Computed values

Al5Ni2Ti in I4/mmm, No. 139 / r2SCAN meta-GGA / density of states within about 0.4 eV of the Fermi energy 0.306 states/eV per atom
La4Si2Sb in I-42d, No. 122, Bi-for-Si substitution, 1 of 8 replaced / r2SCAN meta-GGA / density of states within about 0.4 eV of the Fermi energy 0.734 states/eV per atom
In3PSb2(010) slab in Cm, No. 8, 6.7-Å-thick slab / MACE-MPA-0 (machine-learned potential) / surface energy σ 0.42 J m-2
Al2In3Sc3N8 in C2, No. 5, Cd-for-Sc substitution (site 3 of 3), 1 of 6 replaced / r²SCAN+D3(BJ) / calculated largest spacing between adjacent energy levels near the Fermi level 2.136 eV / calculated HOMO-LUMO gap 0.000 eV